{"compound": "α-aluminum(III) oxide", "space_group": "R-3c, no. 167", "system": "complex formed by Hf replacing Al and a missing Al atom, charge -3, spin 1/2, about C1 symmetry, nucleus: Al with 6 O at 1.86 to 1.95 Å, part of the defect, 3.58 Å from the atom with the most spin", "method": "DFT-HSE06", "remark": "the isotropic part lacks core polarization", "a_iso(²⁷Al) [MHz]": 7.24, "²⁷Al anisotropic hyperfine constant b (A∥ = a + 2b) [MHz]": 0.56}
{"compound": "amorphous multicomponent oxide with In, Ga and Zn cations in a mole ratio of 4:1:1", "system": "O atom (bonded to 4 In; 3.50 Å from the defect) at interstitial H (charge -1; as H on metal; nearest metals Ga at 1.6 Å, In at 2.0 Å, In at 3.1 Å, In at 3.3 Å and In at 3.4 Å)", "method": "DFT-r2SCAN", "remark": "not checked against measurements; a learned potential made the glass; usually not the lowest form at this charge; includes a lasting rearrangement of the glass; without the cell's charged background, about 0.2 eV higher per unit of positive charge; with the core hole its sign may differ", "initial-state oxygen 1s core-electron binding energy minus its mean value in the film without defects [eV]": -0.14, "initial-state ΔBE(O 1s) vs. the same atom without the defect [eV]": 0.04}
{"compound": "zircon-type ZrSiO4", "system": "complex formed by P replacing Si and P replacing Si, charge +1, spin 1/2, about Cs symmetry, nucleus: O with 1 Si at 1.61 Å and 2 Zr at 2.18 to 2.21 Å, 2.18 Å from the atom with the most spin", "method": "DD-PBE0 on HSE06 geometries", "remark": "this charge is never the stable one; the sign means little, as η is near 1", "¹⁷O nuclear quadrupole coupling e²Qq/h [MHz]": 2.77}
{"compound": "amorphous In-Ga-Zn oxide (In:Ga:Zn = 3:2:1)", "system": "O atom (bonded to 2 In, 1 Ga and 1 Zn; 3.41 Å from the defect) at an O vacancy with one H 2.4 Å away (charge -1; as H on metal; the missing O was bonded to 1 In, 1 Ga and 2 Zn; the metals nearest to the vacant site are In at 1.7 Å, In at 1.9 Å, Ga at 2.5 Å, In at 2.5 Å and In at 3.4 Å)", "method": "HSE06 on r²SCAN geometries", "remark": "such values missed their lab check; a learned potential made the glass; it may ionize in a larger cell; metals trap two of the electrons, and in HSE06 such forms are almost never as stable as charge +1", "¹⁷O NMR quadrupolar coupling parameter C_Q [MHz]": 1.42}
{"compound": "OH-functionalized amorphous InGaZnO4 (6.9 groups/nm²)", "system": "reaction O-H* + In(NMe2)3 → O-In(NMe2)2* + HNMe2 (first ligand exchange), 1.16 nm² cell", "method": "HSE06-D3(BJ)//r²SCAN+rVV10", "remark": "r2SCAN+rVV10 missed its lab check on barriers; a barrierless path may exist; a higher saddle may lie on the way; a lower path may exist; one patch of a glass that a learned potential made", "activation energy from the adsorbed state [eV]": 0.68, "transition state energy ETS referenced to the non-interacting reactants [eV]": -2.48, "reverse barrier from the adsorbed products [eV]": 0.07}
{"compound": "amorphous In-Zn oxide (In:Zn = 1:2)", "system": "nearest metal to an H on metal at an O vacancy holding one H (charge +1)", "method": "HSE06 ΔSCF on r²SCAN geometries", "remark": "not checked against measurements; a learned potential made the glass; without the cell's charged background, about 0.2 eV higher per unit of positive charge; some sites include a lasting rearrangement of the glass", "Zn 2p BE shift vs. the defect-free film's Zn mean (average of 18 Zn sites) [eV]": 0.36, "minimum Zn 2p core-level shift (CLS) across 18 Zn sites, referenced to the mean Zn binding energy in the defect-free film [eV]": -0.04, "Zn 2p chemical shift with respect to the average Zn 2p binding energy in the defect-free film, highest of 18 sites where that atom is zinc [eV]": 0.73}
{"compound": "bare GaN(10-10)", "system": "ordered monolayer of the thiol C11H25NS (R-SH → RS* + H*, R = 11-aminoundecyl, H* on a surface anion), 2.43 molecules per nm², 2 per cell", "method": "rev-vdW-DF2", "remark": "this kind of calculation missed its lab check; such changes were mostly too negative", "Φ_coated − Φ_uncoated (step in E_vac at zero band bending) [eV]": -0.68}
{"compound": "WC", "space_group": "P-6m2", "system": "dissolved Pt, rich limits set by the pure elements or spontaneous vacancies, ignoring other compounds", "method": "PBEsol on r²SCAN geometries", "remark": "the same calculation in r2SCAN missed its lab check", "equilibrium activation energy for diffusion by the W vacancy mechanism, relative to its most stable site (W-rich limit) [eV]": 10.03, "activation energy for W-vacancy-mediated diffusion at equilibrium under C-rich conditions, referenced to the most stable site [eV]": 9.53}